The reaction GeCl2(g) → GeCl2* (addition to dangling bonds; the Ge atom bridges the two sites) at the two atoms of one dimer (bare Ge and bare Ge) on otherwise Cl-saturated Ge(001)(2×1) (periodic surface cell, 2.56 nm²) was studied in r²SCAN+rVV10, where its final-state Ge–Ge bond length for the shorter of the two newly formed bonds equals 2.47 angstrom and its maximum length of the two newly formed Ge-Ge bonds in the product state equals 2.47 angstrom.